[r2SCAN] HfTiN [P-3m1, no. 164]: calculated density = 9.52 g/cc, decomposition energy ΔEd (compound minus competing phases) = 66 meV/atom, cohesion energy = 6.63 eV per atom, total density of states (TDOS) at EF = 0.83 per eV per atom
[r²SCAN+U] BiNiVO5 [P-1]: atomic volume = 13.4 Å3/atom